First-principles data

Task: estimate the r²SCAN+U linear response result for Ac4NiMn3O12 (space group R-3) (transition: Curie).
Answer: linear-response mean-field estimate of the Curie point 699 K, Weiss constant θ from linear-response J_ij 697 K, width of the magnon spectrum calculated by linear response 230 meV and linear-response spin-wave stiffness constant 239 meV Å²